{"compound": "C2H2 adsorbed on TiN(111), with a full layer of NH in the places of the next N", "system": "coverage 1.08 per nm², intact", "method": "r2SCAN+rVV10", "remark": "an idealized termination", "work function change on adsorption [eV]": -0.02}